Simulation summary

| compound | case | functional | remark | result |
|---|---|---|---|---|
| O interstitial near the amorphous Al2O3/amorphous InGa3Zn2O8 interface | 0.8 Å deep in a-InGa3Zn2O8 from interface 1, 1 O + 1 Zn bonded in charge state +1, 1 Al + 1 Ga + 1 Zn bonded in charge state -2 | r²SCAN | one site in one model; the glass itself may hold the carrier; the same calculation in HSE06 missed its lab check | transition level above valence band of amorphous InGa3Zn2O8 (+1/0) 0.71 eV |
| V_O with added N near the a-HfO2/a-InGa3Zn2O8 interface | 2.0 Å into the a-HfO2 from interface 1 | HISS | one site in one model; the defect moves or rebonds away from this site; includes a wider rearrangement of the stack; the same calculation in HSE06 missed its lab check | transition level above valence band of amorphous InGa3Zn2O8 (+5/+4) 2.31 eV |